Simulation summary

crystal & symmetry & method & cell volume per atom [Å³/atom] \\
\hline
ordered CdTe$_{0.75}$Se$_{0.25}$ & P$\bar{4}$3m & PET-OMAD-S (machine-learned potential) & 32.7 \\